Calculated properties

According to r²SCAN, Zr4InBi (space group Cmmm) (+3% biaxial strain in the (100) plane) has a longest center-to-vertex distance in the Zr coordination polyhedron of 3.418 Å and a strain perpendicular to the (100) plane of -2.259 %.
According to HSE06, orthorhombic CaZrO3 (space group Pnma) (+1.6% biaxial strain in the (010) plane) has a longest center-to-vertex distance in the Zr coordination polyhedron of 2.123 Å and a strain perpendicular to the (010) plane of -0.907 %.
According to r²SCAN, Pb3ZrTi2O9 (space group Pm) (+2.4% uniaxial strain along [001]) has a longest center-to-vertex distance in the Zr coordination polyhedron of 2.304 Å and a strain averaged over the two transverse directions of -0.972 %.
According to r²SCAN, Ba3ZrTi2O9 (space group Pmm2) has a longest center-to-vertex distance in the Zr coordination polyhedron of 2.139 Å.
At the r²SCAN level, ZrTi4Ir (space group C2/m) (+0.75% biaxial strain in the (001) plane) shows a longest center-to-vertex distance in the Zr coordination polyhedron of 3.237 Å and a strain perpendicular to the (001) plane of -0.641 %.
According to r2SCAN+D3(BJ), ZrSe3 (space group Cmcm) (-2% biaxial strain in the (010) plane) has a longest center-to-vertex distance in the Zr coordination polyhedron of 2.836 Å and a strain perpendicular to the (010) plane of 0.944 %.
According to r2SCAN+D3(BJ), HfZr2S2Te4 (space group Cm) (+1.2% biaxial strain in the (001) plane) has a longest center-to-vertex distance in the Zr coordination polyhedron of 2.923 Å and a strain perpendicular to the (001) plane of -0.670 %.
At the r²SCAN level, HfZrB (space group P2/m) (+1.6% biaxial strain in the (001) plane) shows a longest center-to-vertex distance in the Zr coordination polyhedron of 3.278 Å and a strain perpendicular to the (001) plane of -0.841 %.
At the r²SCAN level, Hf5ZrSn2Ge (space group Amm2) (-1.2% uniaxial strain along [010]) shows a longest center-to-vertex distance in the Zr coordination polyhedron of 3.365 Å and a strain averaged over the two transverse directions of 0.378 %.
According to r²SCAN, Hf3ZrO8 (space group Amm2) (+1% biaxial strain in the (001) plane) has a longest center-to-vertex distance in the Zr coordination polyhedron of 2.081 Å and a strain perpendicular to the (001) plane of -0.416 %.
At the r²SCAN level, HfTiZr2O2 (space group P1) (at 4.5 GPa) shows a longest center-to-vertex distance in the Zr coordination polyhedron of 2.356 Å and a volumetric change of -2.395 %.
At the r²SCAN level, HfZrTi2Nb4Ge4 (space group Amm2) shows a longest center-to-vertex distance in the Zr coordination polyhedron of 2.760 Å.
At the r2SCAN+D3(BJ) level, HfZrTiTe6 (space group Cm) (+2% uniaxial strain along [010]) shows a longest center-to-vertex distance in the Zr coordination polyhedron of 2.905 Å and a strain averaged over the two transverse directions of -0.486 %.
According to r²SCAN, ZrMoSi (space group Pnma) (-2% biaxial strain in the (100) plane) has a longest center-to-vertex distance in the Zr coordination polyhedron of 3.041 Å and a strain perpendicular to the (100) plane of 1.672 %.
At the r²SCAN level, HfMoZr4N6 (space group Pm) (+2.4% uniaxial strain along [001]) shows a longest center-to-vertex distance in the Zr coordination polyhedron of 2.368 Å and a strain averaged over the two transverse directions of -0.722 %.
According to HSE06+D3, ZrS3 (space group Cmcm) (+0.5% uniaxial strain along [001]) has a longest center-to-vertex distance in the Zr coordination polyhedron of 2.712 Å and a strain averaged over the two transverse directions of -0.121 %.
According to r²SCAN, Zr4In2AlGa (space group Cmmm) (-2% biaxial strain in the (001) plane) has a longest center-to-vertex distance in the Zr coordination polyhedron of 3.152 Å and a strain perpendicular to the (001) plane of 1.548 %.
At the r2SCAN+rVV10 level, ZrNbSe4 (space group P2/m) (-3% uniaxial strain along [001]) shows a longest center-to-vertex distance in the Zr coordination polyhedron of 2.671 Å and a strain averaged over the two transverse directions of 0.612 %.
According to r²SCAN, Ba2YZrO6 (space group C2/m) (+0.75% biaxial strain in the (010) plane) has a longest center-to-vertex distance in the Zr coordination polyhedron of 2.113 Å and a strain perpendicular to the (010) plane of -0.585 %.
According to r²SCAN, Sc2Zr3Co2 (space group C2/m) (at 1.5 GPa) has a longest center-to-vertex distance in the Zr coordination polyhedron of 2.764 Å and a volumetric change of -1.524 %.
At the PBEsol level, Pb2ZrTiO6 (space group Pmm2) (-1.5% biaxial strain in the (001) plane) (remark: doubtful) shows a longest center-to-vertex distance in the Zr coordination polyhedron of 2.426 Å.
According to r²SCAN, ZrTi2MoZn2 (space group Cmmm) (-3% uniaxial strain along [001]) has a longest center-to-vertex distance in the Zr coordination polyhedron of 3.198 Å and a strain averaged over the two transverse directions of 1.284 %.
At the r²SCAN level, Zr2Co2Li (space group Immm) (-1% uniaxial strain along [010]) shows a longest center-to-vertex distance in the Zr coordination polyhedron of 3.096 Å and a strain averaged over the two transverse directions of 0.350 %.
At the r²SCAN level, Zr2Si (space group Pnma) (+1.2% biaxial strain in the (001) plane) shows a longest center-to-vertex distance in the Zr coordination polyhedron of 3.283 Å and a strain perpendicular to the (001) plane of -0.882 %.
At the r²SCAN level, HfZr3Ni2Ge2Si2 (space group Cm) (at 2.5 GPa) shows a longest center-to-vertex distance in the Zr coordination polyhedron of 3.414 Å and a volumetric change of -1.509 %.
According to r²SCAN, Zr3Ti2Si3 (space group Cmcm) has a longest center-to-vertex distance in the Zr coordination polyhedron of 3.076 Å.
At the r²SCAN level, BaAl2ZrO6 (space group P2_1/c) (at 5 GPa) shows a longest center-to-vertex distance in the Zr coordination polyhedron of 2.265 Å and a volumetric change of -3.599 %.
At the r2SCAN+rVV10 level, TiZrVTe6 (space group Cm) (-0.8% biaxial strain in the (001) plane) shows a longest center-to-vertex distance in the Zr coordination polyhedron of 2.919 Å and a strain perpendicular to the (001) plane of 0.394 %.
According to r²SCAN, Zr4HfAlN6 (space group C2/m) (+1% biaxial strain in the (001) plane) has a longest center-to-vertex distance in the Zr coordination polyhedron of 2.547 Å and a strain perpendicular to the (001) plane of -0.631 %.
According to r²SCAN, HfZrAg8 (space group C2/m) (+2.4% uniaxial strain along [100]) has a longest center-to-vertex distance in the Zr coordination polyhedron of 3.011 Å and a strain averaged over the two transverse directions of -0.842 %.
According to r²SCAN, SrZrO3 (space group Cmcm) (at 7.5 GPa) has a longest center-to-vertex distance in the Zr coordination polyhedron of 2.075 Å and a volumetric change of -4.197 %.
According to r²SCAN, ZrV2N (space group Cmmm) (at 10 GPa) has a longest center-to-vertex distance in the Zr coordination polyhedron of 2.256 Å and a volumetric change of -4.790 %.